Q: What does r²SCAN give for a Zn atom (bonded to 4 O; 2.71 Å from the defect) at interstitial H (charge -1; as a hydroxyl; nearest metals Ga at 2.4 Å, In at 2.5 Å, Ga at 2.7 Å, Zn at 2.7 Å and In at 2.7 Å) in a-In–Ga–Zn–O with cation ratio In:Ga:Zn = 2:1:1 (remark: such values missed their lab check; a learned potential made the glass; metals trap two of the electrons, and in HSE06 such forms are almost never as stable as charge +1; includes a lasting rearrangement of the glass)?
A: The quadrupole coupling C_Q of ⁶⁷Zn is -29.8 MHz and the field-gradient asymmetry η is 0.76.

Q: What does PBE0-D3(BJ) on r2SCAN+rVV10 geometries give for the reaction Si-H + CH3OH → Si-OCH3 + H2 of one molecule with one Si-H bond in a-Si:H with C_H = 10 at.% (simulation cell: H<sub>12</sub>Si<sub>108</sub>) (at one representative 1.5 Å bond, attacked Si with bond lengths Si–H 1.50 Å and Si–Si 2.33, 2.35 and 2.48 Å, leaving H bonded to 1 Si) (remark: a learned potential made the glass)?
A: The calculated gap of the cell at Γ (before the molecule comes) is 2.23 eV, the calculated gap of the cell at Γ (with the molecule beside it, before it reacts) is 2.23 eV and the calculated gap of the cell at Γ (in the product) is 2.22 eV.

Task: estimate the r2SCAN+rVV10 result for the band of the symmetric N-H stretch of hydrogen-bonded NH2 bonded to Al and Hf (one mode per cell) at the reacting site after the step N-H* + N-Hf(NH2)3* → (N)2Hf(NH2)2* + NH3 (earlier: HfCl4 binds at N-H and loses Cl as HCl, then NH3 replaces the grafted group's Cl with NH2, releasing HCl (three times)) on (10-10) face of AlN whose topmost Al atoms each carry one NH<sub>2</sub> and whose topmost N atoms each carry one H (in-plane cell area of 0.9 nm²) (remark: the product may have lower forms; rough for a hydrogen-bonded group).
Answer: anharmonic wavenumber (Morse estimate) 3115 cm-1

Q: What does ωB97M-V/C-PCM//B3LYP-D4 give for the aqueous reaction H3PO4 + Ti(OH)3(OTiF2(OH)) → TiF2(OH)(OP(O)(OH)2) + Ti(OH)4 (undissociated molecules at 1 mol/L in pure water, no explicit solvent) (remark: checked against only a few measurements)?
A: The Gibbs energy of reaction at 25 °C is 18.7 kJ/mol.

Q: What does optB86b-vdW give for an antiparallel bilayer of CdI2-type ZnBr2 on SnS2 sliding from AbC AcB to AbC BaC stacking (sites lettered from the bottom, anions in capitals, strained to a common lattice) (remark: not checked against measurements)?
A: The lattice constant is 3.694 Å, the change in the electrostatic potential step (vacuum above minus below) is -22.9 mV and the switchable 2D polarization (half the magnitude of the change in the vertical dipole per area) is 0.101 pC/m.

Q: What does harmonic transition-state theory on r2SCAN+rVV10//rev-vdW-DF2 give for the reaction Zr(MeCp)2* + H* → Zr(MeCp)* + MeCpH* on Si-terminated ZrSi2(021) (axes c < a < b) (MeCpH: 1-methylcyclopentadiene) (remark: the same calculation in rev-vdW-DF2 missed its lab check on barriers; the saddle is only one stage's, and another may be higher; DFT didn't follow the whole path)?
A: The log10 of the forward rate constant in s⁻¹ (200 °C, per site at unit coverages) is -10.3, the log10 of the forward rate constant in s⁻¹ (300 °C, per site at unit coverages) is -6.2, the log10 of the forward rate constant in s⁻¹ (400 °C, per site at unit coverages) is -3.2 and the log10 of the backward rate constant in s⁻¹ (300 °C, per site at unit coverages) is -6.6.

Task: estimate the RPBE//r2SCAN+rVV10 result for the reaction 1/2 Cl2(g) → Cl(surface) on diamond(100)(2×1) + 11.9 Cl/nm², adsorbed on the bare symmetric-dimer surface (surface area of 1.01 nm² per cell) (remark: r2SCAN+rVV10 missed its lab check on metals; r2SCAN+rVV10's magnetism here may be an artefact).
Answer: mean reaction energy (from zero up to this coverage) -0.71 eV and mean reaction energy (from 7.9 per nm² up to this coverage) 0.91 eV

Q: What does r²SCAN give for interstitial silver in cubic Dy<sub>2</sub>O<sub>3</sub> (dysprosium oxide) (space group Ia-3) (remark: the spin is unsure; a lower state may be missing; the guest may have taken a host atom's site)?
A: The unpaired electrons (charge -1) is 0.0.

Q: What does BEEF-vdW on rescaled rev-vdW-DF2 geometries give for H in place of one Si atom 3.8 Å below the Co/Si-terminated CoSi2(110) surface (remark: the same calculation in rev-vdW-DF2 missed its lab check on pure metals)?
A: The substitution energy (H taken from gaseous ½ H2, Si returned to solid Si) is 2.00 eV.

Task: estimate the r2SCAN+rVV10 result for the Mo/o-ZrO<sub>2</sub>/Mo stack in short circuit ((001)-oriented Pca2_1 film, (110)-oriented metal) (8 cation planes thick, bcc Mo strained to fit the film, abrupt single-domain model, polarization counted from cubic fluorite, with 1 O removed for each outermost cation at its top interface, polarized away from the top interface, at the interface that the polarization points away from) (remark: not checked against measurements).
Answer: areal density of contacts from the film's Zr to the electrode's Mo 30.0 per nm², shortest length of contacts from the film's Zr to the electrode's Mo 2.75 Å and mean length of contacts from the film's Zr to the electrode's Mo 3.34 Å

Q: What does RPBE on rescaled r2SCAN geometries give for a free-standing 1.17 nm thick (10-10) film of Ru (space group P63/mmc) (10 atomic layers, both faces Ru-terminated and cut 0.78 Å above the next layer, with 8.7 H atoms/nm² adsorbed in an ordered layer on the top face, 300 K, current along [0001]) (remark: not checked against measurements; functionals differ widely on its moments)?
A: The ballistic conductance per width (Fermi level shifted by -0.2 eV) is 13.9 G₀/nm, the ballistic conductance per width (Fermi level shifted by -0.1 eV) is 14.9 G₀/nm, the ballistic conductance per width (Fermi level shifted by +0.1 eV) is 13.8 G₀/nm and the ballistic conductance per width (Fermi level shifted by +0.2 eV) is 14.7 G₀/nm.

Task: estimate the r2SCAN with half a core hole result for an O atom (neighbours Ga at 1.85 Å (which has 4 O), Ga at 1.90 Å (5 O), In at 2.11 Å (5 O); 2.6 Å from the defect) at an O vacancy (charge +2; the missing O was bonded to 3 Ga; nearest metals Ga at 1.8 Å, Ga at 2.1 Å, Ga at 2.8 Å, In at 3.1 Å and Ga at 3.5 Å) in amorphous In-Ga oxide (In:Ga = 1:2) (1 eV broadening, energy scale calibrated to ZnO's measured peak) (remark: such values missed their lab check; a learned potential made the glass).
Answer: onset of the O K-edge absorption (where the cross-section reaches 0.25 Mb) 532.77 eV, centroid of the O K-edge absorption (over 528 to 548 eV) 539.30 eV, peak energy of the O K-edge absorption (1st of 2 peaks) 535.0 eV and peak energy of the O K-edge absorption (2nd of 2 peaks) 541.3 eV